Simulation summary

r²SCAN on HSE06 geometries run on monoclinic ZrO2 (space group P21/c), Ga on Zr's site next to a vacancy of O, charge -2, spin 1/2, on the O site with 3 Zr at a mean 2.09 Å, about C1 symmetry, nucleus: O with 4 Zr at 2.14 to 2.28 Å, 2.21 Å from the atom with the most spin finished: e²qQ/h for ¹⁷O = -0.37 MHz, spin density integrated over the atom's Voronoi cell = 0.064 electrons
r²SCAN on HSE06 geometries run on α-alumina (space group R-3c, #167), Y-N pair (YAl–NO), charge 0, spin 1/2, about C1 symmetry, nucleus: O with 3 Al at 1.81 to 1.96 Å and 1 Y at 2.06 Å, 4.22 Å from the atom with the most spin finished: e²qQ/h for ¹⁷O = 2.94 MHz, spin density integrated over the atom's Voronoi cell = 0.017 electrons
r²SCAN on HSE06 geometries run on HfO2 (space group Pca21), Si on Hf's site next to Ti on Hf's site, charge -3, spin 3/2, about C1 symmetry, nucleus: O with 3 Hf at 2.08 to 2.14 Å, 5.76 Å from the atom with the most spin (remark: a state with opposed spins is lower; the ground state is unsure; the electron may be partly the host's own) finished: e²qQ/h for ¹⁷O = -1.37 MHz, spin density integrated over the atom's Voronoi cell = 0.047 electrons